At the vdW-DF3-opt2 level, a two-dimensional crystal of rhombohedral AlPSe<sub>3</sub> (R3, No. 146) (4-layer stack) (remark: doubtful) shows an E<sub>vac</sub> − E<sub>VBM</sub> of 4.2 eV. At the DFT (PBEsol) level, tetragonal VWPd<sub>4</sub>(1 1 0) surface (P4/mmm, No. 123) (d<sub>slab</sub> = 5.8 Å) shows a vacuum work function of 4.8 eV.